Simulation summary

When Ga on Al's site next to Hf on Al's site in wurtzite AlN (P63mc) (charge 0, spin 1/2, about C1 symmetry, nucleus: Al with 4 N at 1.87 to 1.89 Å, 3.27 Å from the atom with the most spin) is calculated with HSE06, the quadrupole coupling constant C$_Q$(²⁷Al) is 1.34 MHz, the electric field gradient asymmetry parameter is 0.28, the Voronoi spin population of the atom is 0.009 electrons, the PAW-sphere s spin population of the atom is 0.004 electrons, the p contribution to the site's PAW-sphere spin magnetisation is 0.003 electrons and the d-projected spin magnetization within the atom's PAW sphere is 0.001 electrons.